Simulation summary

With LDA, we obtain for polar orthorhombic (space group No. 29) Hf₀.₅Zr₀.₅O₂ with Ca on 3.12% of cation sites, compensating V_O on 1.56% and uncompensated V_O on 3.12% of O sites (stress-free, one quasi-random Zr16Hf15CaO61 cell) (remark: not checked against measurements) an average low-frequency dielectric constant at constant strain of 24.0, an average high-frequency dielectric constant ε∞ of 5.91, a static dielectric constant along the long a axis at fixed strain of 20.5, a strain-clamped static dielectric constant εbb of 25.8 and a static k value along the polar c axis at fixed strain of 25.5. Calculations on Hf₀.₅Zr₀.₅O₂ in the tetragonal P42/nmc structure with Sc replacing 6.25% of the cations, charge-balanced by vacancies on 1.56% of the O sites (clamped to the polar phase's (111) plane at -2% biaxial strain, in its own lowest orientation, one quasi-random Hf15Zr15Sc2O63 cell) with r2SCAN+rVV10 (remark: this method missed its lab check; the tetragonal cell is distorted, and is tetragonal only on average) yield an average low-frequency dielectric constant at constant strain of 33.4, a static permittivity normal to the film at fixed strain, with its fourfold axis at about 55° to the film's normal of 35.9, a lowest principal clamped static permittivity ε^S of 18.6, an intermediate principal value of the clamped static dielectric tensor of 37.3 and a highest principal static k value at fixed strain of 44.3. With LDA, we obtain for tetragonal ZrO₂:Al,Ta (P42/nmc, 12.5% Al and 12.5% Ta relative to all cations) (stress-free, one quasi-random Zr24Al4Ta4O64 cell) (remark: the same calculation in r2SCAN+rVV10 missed its lab check; the tetragonal cell is distorted, and is tetragonal only on average; the cell is held, and may deform if free) an average low-frequency dielectric constant at constant strain of 41.2, a lowest principal clamped static permittivity ε^S of 21.9, an intermediate principal value of the clamped static dielectric tensor of 48.1 and a highest principal static k value at fixed strain of 53.5. Calculations on anatase-type TiO₂ with Ti-site co-doping by 1 Ba and 2 Ta per 16 formula units (lowest arrangement found, stress-free, space group P1, the ideal anatase cell's axes a ≤ b, single domain at 0 K and fixed strain) with r2SCAN+rVV10 with PBEsol's Born charges and ε∞ (remark: this method missed its lab check; the cell is polar, so this may be a frozen ferroelectric's response) yield a mean static relative permittivity of 34.2, a static dielectric constant along a of 37.0, a static relative permittivity along the b axis of 43.8 and a static permittivity εc of 21.8. With r2SCAN+rVV10 with PBEsol's Born charges and ε∞, we obtain for rs-MgO (16-f.u. supercell, 2 Mg replaced with Be) (one quasi-random cell, (001) film at +2% biaxial strain, space group P1, pseudocubic axes a ≤ b, single domain at 0 K and fixed strain) (remark: this method missed its lab check; r2SCAN+rVV10 misses the rise in permittivity seen in real (Be,Mg)O films) a mean static relative permittivity of 10.5, a static εr perpendicular to the film surface of 8.32, a static dielectric constant along a of 11.2, a static relative permittivity along the b axis of 12.0 and a static permittivity εc of 8.33. With r2SCAN+rVV10, we obtain for the polar Pca2₁ phase of HfO₂ with 9.38 cat.% Co and compensating vacancies on 4.69% of O sites (stress-free, one quasi-random Hf29Co3O61 cell) an average low-frequency dielectric constant at constant strain of 21.7, a static dielectric constant along the long a axis at fixed strain of 18.7, a strain-clamped static dielectric constant εbb of 22.4 and a static k value along the polar c axis at fixed strain of 24.1. With GGA-PBEsol, we obtain for m-ZrO₂ (P21/c) (clamped to the polar phase's (001) plane at -2% biaxial strain, in its own lowest orientation) (remark: not checked against measurements) an average low-frequency dielectric constant at constant strain of 19.6, a static εzz at fixed strain, z along the film normal, the long axis along z and the twofold axis normal to z of 16.4, an average high-frequency dielectric constant ε∞ of 5.34, a lowest principal clamped static permittivity ε^S of 16.2, an intermediate principal value of the clamped static dielectric tensor of 20.7 and a highest principal static k value at fixed strain of 21.9. With LDA, we obtain for tetragonal (P42/nmc) ZrO2 with Si on 6.25% of the cation sites (clamped to the polar phase's (111) plane at +1% biaxial strain, in its own lowest orientation, one quasi-random Zr30Si2O64 cell) (remark: the same calculation in r2SCAN+rVV10 missed its lab check) an average low-frequency dielectric constant at constant strain of 38.0, a static permittivity normal to the film at fixed strain, with its fourfold axis at about 55° to the film's normal of 28.4, a lowest principal clamped static permittivity ε^S of 24.3, an intermediate principal value of the clamped static dielectric tensor of 35.2 and a highest principal static k value at fixed strain of 54.3. With r²SCAN, we obtain for the P21/c monoclinic phase of ZrO₂ with Ga dopants at 12.5% of cation sites and charge-neutralizing O vacancies at 3.12% of sites (clamped to the polar phase's (001) plane at 0% biaxial strain, in its own lowest orientation, one quasi-random Zr28Ga4O62 cell) (remark: not checked against measurements) an average low-frequency dielectric constant at constant strain of 20.4, a static εzz at fixed strain, z along the film normal, the long axis along z and the twofold axis normal to z of 17.1, an average high-frequency dielectric constant ε∞ of 4.77, a lowest principal clamped static permittivity ε^S of 16.9, an intermediate principal value of the clamped static dielectric tensor of 21.3 and a highest principal static k value at fixed strain of 22.8. Calculations on m-Hf₀.₅Zr₀.₅O₂ (P21/c) (clamped to the polar phase's (111) plane at -1% biaxial strain, in its own lowest orientation, one quasi-random Hf16Zr16O64 cell) with LDA (remark: not checked against measurements; the monoclinic phase is strongly distorted) yield an average low-frequency dielectric constant at constant strain of 21.8, a static permittivity normal to the film at fixed strain, with its long axis at about 55° to the film's normal, its twofold axis at about 55° to the film's normal and the normal within its acute angle of 20.6, an average high-frequency dielectric constant ε∞ of 5.12, a lowest principal clamped static permittivity ε^S of 16.1, an intermediate principal value of the clamped static dielectric tensor of 21.3 and a highest principal static k value at fixed strain of 28.0. With r2SCAN+rVV10 with PBEsol's Born charges and ε∞, we obtain for TiO₂ anatase ((101) film at 0% biaxial strain, space group I41/amd, the ideal anatase cell's axes, single domain at 0 K and fixed strain) (remark: this method missed its lab check) a mean static relative permittivity of 47.7, a static εr perpendicular to the film surface of 53.7, a static dielectric constant along a of 57.8, a static relative permittivity along the b axis of 57.7 and a static permittivity εc of 27.7. With GGA-PBEsol, we obtain for Hf₀.₅Zr₀.₅O₂ in the tetragonal P42/nmc structure with Sm replacing 18.8% of the cations, charge-balanced by vacancies on 4.69% of the O sites (stress-free, one quasi-random Hf13Zr13Sm6O61 cell) (remark: the same calculation in r2SCAN+rVV10 missed its lab check; the tetragonal cell is distorted, and is tetragonal only on average; nearer to cubic than to tetragonal) an average low-frequency dielectric constant at constant strain of 29.7, a lowest principal clamped static permittivity ε^S of 27.6, an intermediate principal value of the clamped static dielectric tensor of 29.3 and a highest principal static k value at fixed strain of 32.4. With LDA, we obtain for monoclinic (P21/c) HfO2 with Ca on 3.12% of the cation sites and compensating vacancies on 1.56% of the O sites (clamped to the polar phase's (001) plane at +2% biaxial strain, in its own lowest orientation, one quasi-random Hf31CaO63 cell) (remark: not checked against measurements) an average low-frequency dielectric constant at constant strain of 17.1, a static permittivity normal to the film at fixed strain, with its long axis in the film's plane and its twofold axis in the film's plane of 19.4, an average high-frequency dielectric constant ε∞ of 4.90, a lowest principal clamped static permittivity ε^S of 14.4, an intermediate principal value of the clamped static dielectric tensor of 17.4 and a highest principal static k value at fixed strain of 19.5. With r²SCAN, we obtain for tetragonal (P42/nmc) ZrO2 with Te on 3.12% of the cation sites (stress-free, one quasi-random Zr31TeO64 cell) (remark: the same calculation in r2SCAN+rVV10 missed its lab check) an average low-frequency dielectric constant at constant strain of 58.3, a lowest principal clamped static permittivity ε^S of 18.8, an intermediate principal value of the clamped static dielectric tensor of 76.3 and a highest principal static k value at fixed strain of 79.9. With r2SCAN+rVV10, we obtain for monoclinic (P21/c) Hf0.5Zr0.5O2 with Ti on 9.38% of the cation sites (stress-free, one quasi-random Zr15Hf14Ti3O64 cell) an average low-frequency dielectric constant at constant strain of 20.2, a lowest principal clamped static permittivity ε^S of 16.0, an intermediate principal value of the clamped static dielectric tensor of 21.3 and a highest principal static k value at fixed strain of 23.4. Calculations on tetragonal (P42/nmc) HfO₂ doped with 25 at.% Zr (cation basis) (stress-free, one quasi-random Hf24Zr8O64 cell) with HSE (remark: the same calculation in r2SCAN+rVV10 missed its lab check; functionals disagree widely) yield an average low-frequency dielectric constant at constant strain of 71.1, a lowest principal clamped static permittivity ε^S of 17.5, an intermediate principal value of the clamped static dielectric tensor of 97.4 and a highest principal static k value at fixed strain of 98.3.